Calculated properties

With DFT (PBEsol), we obtain for Mg-substituted rutile TiO2 (8-f.u. supercell, 1 Mg_Ti, 1 oxygen vacancy) (most stable ordering in the search, (001) layer under +2% equibiaxial strain, P1 phase, a ≤ b along the ideal rutile axes, evaluated for one domain at constant strain and 0 K) (remark: the same calculation in r2SCAN+rVV10 missed its lab check; functionals disagree on whether it's polar; the cell is polar, so this may be a frozen ferroelectric's response; r2SCAN+rVV10 missed a lab check of how strain shifts anatase's soft mode; undoped rutile TiO2 comes out much too soft) an out-of-plane induced polarization at 1 MV/cm (softer sense) of 14.87 μC cm⁻² and an electrostatic energy density stored at 1 MV/cm in the dielectrically softer direction along the film normal of 6.89 J/cm³.
With DFT-LDA, we obtain for KTaO3 (perovskite) (pseudomorphic (001) layer, in-plane strain ε_xx = ε_yy = -1%, P4mm, pseudocubic axes b ≥ a, one domain, constant-strain conditions at 0 K) (remark: the same calculation in r2SCAN+rVV10 missed its lab check; functionals disagree on how polar it is; seems to include a switch that may be irreversible; the cell is polar, so this may be a frozen ferroelectric's response; r2SCAN+rVV10 missed a lab check of how strain shifts anatase's soft mode; the soft mode is very sensitive to the pseudopotentials) an out-of-plane induced polarization at 1 MV/cm (softer sense) of 23.89 μC cm⁻² and an electrostatic energy density stored at 1 MV/cm in the dielectrically softer direction along the film normal of 3.67 J/cm³.
Calculations on perovskite SrTiO3 with 1 Hf for Ti in 4 formula units ((111) film at +2% biaxial strain, space group P1, pseudocubic axes a ≤ b ≤ c, single domain at 0 K and fixed strain) with r²SCAN+rVV10 with PBEsol's Born charges and ε∞ (remark: this method missed its lab check; for one orientation of the dopants; the cell is polar, so this may be a frozen ferroelectric's response; r2SCAN+rVV10 missed a lab check of how strain shifts anatase's soft mode; omits the quantum motion that keeps real SrTiO3 non-polar) yield an out-of-plane induced polarization at 1 MV/cm (softer sense) of 5.91 μC cm⁻² and an electrostatic energy density stored at 1 MV/cm in the dielectrically softer direction along the film normal of 3.07 J/cm³.
Calculations on perovskite-phase SrTiO3 with Zr occupying 1 of the Ti sites in 4 formula units (epitaxial (001) film, +3% misfit strain, single-domain P1 phase, pseudocubic frame with a ≤ b, at 0 K and constant strain) with r²SCAN+rVV10 with PBEsol's Born charges and ε∞ (remark: this method missed its lab check; for one orientation of the dopants; the cell is polar, so this may be a frozen ferroelectric's response; its symmetry isn't settled; r2SCAN+rVV10 missed a lab check of how strain shifts anatase's soft mode; omits the quantum motion that keeps real SrTiO3 non-polar) yield an out-of-plane induced polarization at 1 MV/cm (softer sense) of 11.07 μC cm⁻² and an electrostatic energy density stored at 1 MV/cm in the dielectrically softer direction along the film normal of 3.31 J/cm³.
With DFT (PBEsol), we obtain for perovskite-phase SrTiO3 with Ba occupying 3 of the Sr sites in 4 formula units (lowest arrangement found, (001) film clamped to the lattice of LaNiO3, space group P4mm, pseudocubic axes a ≤ b, single domain at 0 K and fixed strain) (remark: the same calculation in r2SCAN+rVV10 missed its lab check; for one orientation of the dopants; the cell is polar, so this may be a frozen ferroelectric's response; r2SCAN+rVV10 missed a lab check of how strain shifts anatase's soft mode; omits the quantum motion that keeps real SrTiO3 non-polar) an out-of-plane induced polarization at 1 MV/cm (softer sense) of 1.54 μC cm⁻² and an electrostatic energy density stored at 1 MV/cm in the dielectrically softer direction along the film normal of 0.77 J/cm³.
Calculations on rutile TiO2 with 1 Al for Ti and 1 F for O in 8 formula units (lowest arrangement found, (101) film clamped to the lattice of SnO2, space group P1, the ideal rutile cell's axes, single domain at 0 K and fixed strain) with DFT (PBEsol) (remark: the same calculation in r2SCAN+rVV10 missed its lab check; for one orientation of the dopants; the cell is polar, so this may be a frozen ferroelectric's response; r2SCAN+rVV10 missed a lab check of how strain shifts anatase's soft mode; undoped rutile TiO2 comes out much too soft) yield an out-of-plane induced polarization at 1 MV/cm (softer sense) of 7.92 μC cm⁻² and an electrostatic energy density stored at 1 MV/cm in the dielectrically softer direction along the film normal of 3.99 J/cm³.
With r²SCAN+rVV10 with PBEsol's Born charges and ε∞, we obtain for B1 MgO with 4 substitutional Be on the Mg sublattice per 16-formula-unit supercell (one quasi-random cell, (001) film at +1% biaxial strain, space group P1, pseudocubic axes a ≤ b, single domain at 0 K and fixed strain) (remark: not checked against measurements; r2SCAN+rVV10 missed a lab check of how strain shifts anatase's soft mode; r2SCAN+rVV10 misses the rise in permittivity seen in real (Be,Mg)O films) an out-of-plane induced polarization at 1 MV/cm (softer sense) of 0.73 μC cm⁻² and an electrostatic energy density stored at 1 MV/cm in the dielectrically softer direction along the film normal of 0.37 J/cm³.
With DFT (PBEsol), we obtain for Al-substituted rutile TiO2 (8-f.u. supercell, 2 Al_Ti, 1 oxygen vacancy) (lowest arrangement found, (101) film strained 50% of the way to the lattice of SnO2, space group P1, the ideal rutile cell's axes, single domain at 0 K and fixed strain) (remark: the same calculation in r2SCAN+rVV10 missed its lab check; the cell is polar, so this may be a frozen ferroelectric's response; r2SCAN+rVV10 missed a lab check of how strain shifts anatase's soft mode; undoped rutile TiO2 comes out much too soft) an out-of-plane induced polarization at 1 MV/cm (softer sense) of 7.00 μC cm⁻² and an electrostatic energy density stored at 1 MV/cm in the dielectrically softer direction along the film normal of 3.47 J/cm³.